Calculated properties

crystal, symmetry, system, theory, remark, result, measured
1T-SiTe2, -, -, DFT-HSE06, -, average vF 5.613 10⁵ m/s, -
magnesium zinc selenide MgZnSe2, R3m, -, DFT-r2SCAN, -, directional harmonic mean hole mass ⟨1/mh*⟩⁻¹ 0.379 m₀, -
titanium platinum tin silicide Ti2Pt2SnSi, R3m, -, DFT-PBEsol, doubtful, static k value 25, -
Ag2HgSnS3Te, Cm, -, DFT-r2SCAN, -, lowest zone-center optical phonon frequency (negative if imaginary) 19.68 cm^-1, -
magnesium indium aluminum telluride MgInAlTe4, I-4, -, DFT-PBEsol, -, long-wavelength refractive index n∞ averaged over polarisation directions 2.845, -
Sr2PbSnO6, P21/c, -, r2SCAN+rVV10, -, directional harmonic mean hole mass ⟨1/mh*⟩⁻¹ 2.166 m₀, -
SbGa3P3As, R3m, -, DFT-PBEsol, -, density of states within about 0.2 eV of the Fermi energy 0.336 states/eV per atom, -
ScHf3Zr2 intermetallic, P-62m, -, DFT-r2SCAN, -, lowest zone-center optical phonon frequency (negative if imaginary) 100.0 cm^-1, -
Sr2MgPbS4, P2/m, -, GLLB-SC, -, electron effective mass m* 0.42 m₀, -
InYAl4 intermetallic, P-3m1, -, PET-OMat-S (machine-learned potential), -, bulk modulus B0 62 GPa, -
Ca2PtAu, Amm2, -, PET-OMat-S (machine-learned potential), -, lowest zone-center optical phonon frequency (negative if imaginary) 63.27 cm^-1, -
MoPt3 intermetallic, I4/mmm, -, DFT-r2SCAN, -, volume per atom 15 Å3/atom, -
strontium silver silicide SrAgSi3, I4mm, -, DFT-r2SCAN, -, volume per atom 20 Å3/atom, -
niobium titanium platinum selenide NbTiPtSe6, P3m1, -, r2SCAN+D3(BJ), -, density ρ 6.783 g/cm^3; average distance from each atom to its closest neighbor 2.553 Å; length of lattice vector a 3.585 Å; unit cell dimension c 17.81 Å; average of the 6 shortest interatomic distances from the Nb site 2.617 Å, -
Ca2Hg2SiGe, P-6m2, -, DFT-PBEsol, -, volume per atom 23 Å3/atom, -
copper aluminum sulfide CuAlS2, P6_3/mmc, uniaxially strained by +1.2% along [11-20], LDA (VWN), -, theoretical bandgap energy 1.3 eV, "unstrained CuAlS2 (chalcopyrite, I-42d): band gap = 3.49 eV (direct)"
HfPt5Al4 intermetallic, P4/mmm, -, DFT-r2SCAN, -, theoretical bandgap energy 0.0 eV, -
InAl4As4Sb, R3m, -, DFT-PBEsol, doubtful, c-axis phonon thermal conductivity κph at room temperature 11.44 W/mK, -
calcium tin oxide Ca2SnO4, Pbam, -, DFT-r2SCAN, -, static k value 12, -
lanthanum zirconium cobalt silicide LaZrCo2Si2, P-3m1, -, DFT-r2SCAN, -, volume per atom 18 Å3/atom, -
Y3InN, Pm-3m, +1.5% biaxial strain in the (001) plane, WC, -, density of states within about 0.2 eV of the Fermi energy 0.411 states/eV per atom, -
SrRu3Ga2 intermetallic, P6/mmm, -, DFT-r2SCAN, -, total magnetic moment per atom 0.5 μB/atom, -
Be2Sn2P3Bi, C2, -, DFT-HSE06, -, theoretical minimum direct energy gap 0.913 eV, -
K2N3Br, P4/mbm, -, revTPSS, doubtful, directional harmonic mean hole mass ⟨1/mh*⟩⁻¹ 1.990 m₀, -